bare (0001) face of beta-Si3N4, surface N atom (bonded to 2 Si, and to W of the adsorbate; 0.2 Å below the adsorbate-free surface's top heavy atom; one of 3 alike) beside intact adsorbed W(NtBu)2(NMe2)2, adsorbate coverage of 0.67 per nm²
functional: r2SCAN on r2SCAN+rVV10 geometries
remark: the surface is metastable, as it has a lower form; partly dissociated, with a bond stretched by over 18%
Q_Bader of N (ground state): -2.11 e
Bader charge on core-ionised N, counting the hole's positive charge: -1.63 e
peak-to-peak variation of the initial-state nitrogen 1s shift among like atoms: 0.27 eV

gallium mononitride, pair made of Be at the Ga position and In at the Ga position, charge -1, atom: N with 1 Be at 1.78 Å, 2 Ga at 1.92 to 1.93 Å and 1 In at 2.09 Å, 1.8 Å from the defect
functional: r2SCAN
QTAIM atomic charge of N in the ground state: -1.71 e
change in N Bader charge relative to the perfect crystal: -0.10 e